Simulation summary

Task: estimate the HSE06 on r2SCAN geometries result for an O atom (bonded to 1 Ga and 2 Zn; 3.07 Å from the defect) at an O vacancy holding two H (charge +2; as one H on metal and a hydroxyl; the missing O was bonded to 2 In, 1 Ga and 1 Zn; nearest metals Ga at 1.7 Å, Zn at 2.2 Å, In at 2.3 Å, In at 2.3 Å and In at 3.7 Å) in amorphous InGaZnO$_4$ cooled from the melt at 270 K/ps (remark: such values missed their lab check; a learned potential made the glass).
Answer: ¹⁷O NMR quadrupolar coupling parameter C_Q 5.45 MHz

Q: What does DFT-r2SCAN give for an O atom (bonded to 1 In, 1 Ga and 2 Zn at 1.89 to 2.29 Å) in amorphous In-Ga-Zn oxide (In:Ga:Zn = 1:1:2) (defect-free, quenched sample 1) (remark: such values missed their lab check; a learned potential made the glass)?
A: The ¹⁷O NMR quadrupolar coupling parameter C_Q is 4.41 MHz and the electric field gradient asymmetry parameter is 0.70.

Q: What does HSE06 on r2SCAN geometries give for an O atom (bonded to 2 In and 2 Zn; 3.32 Å from the defect) at interstitial H (charge -1; as a hydroxyl; nearest metals Zn at 2.4 Å, Zn at 2.4 Å, Zn at 2.5 Å, In at 2.7 Å and In at 3.0 Å) in amorphous In-Zn oxide (In:Zn = 1:1) (remark: such values missed their lab check; a learned potential made the glass; it may ionize in a larger cell; metals trap two of the electrons, and in HSE06 such forms are almost never as stable as charge +1)?
A: The ¹⁷O NMR quadrupolar coupling parameter C_Q is 3.25 MHz.

Q: What does HSE06 on r2SCAN geometries give for an O atom (bonded to 3 In; 2.91 Å from the defect) at an O vacancy (charge +2; the missing O was bonded to 2 In and 1 Ga; nearest metals In at 2.2 Å, Ga at 2.3 Å, In at 2.6 Å, In at 3.0 Å and Ga at 3.4 Å) in amorphous In-Ga-Zn oxide (In:Ga:Zn = 3:2:1) (remark: such values missed their lab check; a learned potential made the glass)?
A: The ¹⁷O NMR quadrupolar coupling parameter C_Q is 4.72 MHz.

Q: What does HSE06 on r2SCAN geometries give for an O atom (bonded to 2 In and 2 Ga; to 2 In and 1 Ga without the defect; 3.79 Å from the defect) at interstitial H (charge -1; as a hydroxyl; nearest metals Ga at 2.3 Å, Ga at 2.5 Å, In at 2.7 Å, Ga at 2.9 Å and In at 3.1 Å) in amorphous In-Ga oxide (In:Ga = 1:2) (remark: such values missed their lab check; a learned potential made the glass; metals trap two of the electrons, and in HSE06 such forms are almost never as stable as charge +1)?
A: The ¹⁷O NMR quadrupolar coupling parameter C_Q is 1.79 MHz.

Task: estimate the LAK on r2SCAN geometries result for an O atom (bonded to 3 Zn; 3.13 Å from the defect) at interstitial H (charge -1; as H on metal; nearest metals Ga at 1.6 Å, Zn at 2.0 Å, Zn at 2.8 Å, Zn at 2.9 Å and Zn at 3.1 Å) in non-crystalline Ga-Zn oxide of metal composition Ga:Zn = 1:5 (remark: such values missed their lab check; a learned potential made the glass; usually not the lowest form at this charge; includes a lasting rearrangement of the glass).
Answer: ¹⁷O NMR quadrupolar coupling parameter C_Q 4.09 MHz

Q: What does LAK on r2SCAN geometries give for an O atom (bonded to 1 Ga and 3 Zn; 3.68 Å from the defect) at an O vacancy (charge 0; the missing O was bonded to 1 Ga and 2 Zn; nearest metals Zn at 1.6 Å, Ga at 1.6 Å, Zn at 2.2 Å, Zn at 2.6 Å and Ga at 3.3 Å) in amorphous oxide with a metal composition of In:Ga:Zn = 1:3:6 (remark: such values missed their lab check; a learned potential made the glass; the sign means little, as η is near 1)?
A: The ¹⁷O NMR quadrupolar coupling parameter C_Q is 1.70 MHz.

Task: estimate the DFT-r2SCAN result for an O atom (bonded to 1 Ga and 3 Zn at 1.90 to 2.10 Å) in amorphous oxide with a metal composition of In:Ga:Zn = 1:2:1 (defect-free, quenched sample 2) (remark: such values missed their lab check; a learned potential made the glass).
Answer: ¹⁷O NMR quadrupolar coupling parameter C_Q 2.26 MHz and electric field gradient asymmetry parameter 0.54

Q: What does DFT-r2SCAN give for an O atom (bonded to 1 In, 1 Ga and 1 Zn at 1.83 to 2.21 Å) (the lower in coupling of 2 such) in amorphous oxide with a metal composition of In:Ga:Zn = 4:2:3 (defect-free, quenched sample 3) (remark: such values missed their lab check; a learned potential made the glass)?
A: The ¹⁷O NMR quadrupolar coupling parameter C_Q is 2.39 MHz and the electric field gradient asymmetry parameter is 0.47.

Task: estimate the HSE06 on r2SCAN geometries result for an O atom (bonded to 2 In, 1 Ga and 1 Zn at 1.92 to 2.28 Å) in amorphous In-Ga-Zn oxide (In:Ga:Zn = 4:1:1) (defect-free, quenched sample 2) (remark: such values missed their lab check; a learned potential made the glass).
Answer: ¹⁷O NMR quadrupolar coupling parameter C_Q 2.82 MHz

Task: estimate the DFT-r2SCAN result for an O atom (bonded to 3 In and 1 Ga; to 1 In, 1 Ga and 1 Zn without the defect; 3.98 Å from the defect) at interstitial H (charge -1; as H on metal; nearest metals Zn at 1.7 Å, In at 1.9 Å, Ga at 2.4 Å, Zn at 3.2 Å and In at 3.3 Å) in amorphous oxide with a metal composition of In:Ga:Zn = 3:1:2 (remark: such values missed their lab check; a learned potential made the glass; usually not the lowest form at this charge).
Answer: ¹⁷O NMR quadrupolar coupling parameter C_Q 2.17 MHz and electric field gradient asymmetry parameter 0.48

Task: estimate the DFT-r2SCAN result for an O atom (bonded to 3 In and 1 Ga; 3.12 Å from the defect) at an O vacancy (charge 0; the missing O was bonded to 1 In and 2 Ga; nearest metals Ga at 1.6 Å, In at 1.7 Å, Ga at 2.4 Å, Zn at 2.6 Å and In at 3.4 Å) in amorphous oxide with a metal composition of In:Ga:Zn = 3:1:1 (remark: such values missed their lab check; a learned potential made the glass).
Answer: ¹⁷O NMR quadrupolar coupling parameter C_Q 3.52 MHz and electric field gradient asymmetry parameter 0.64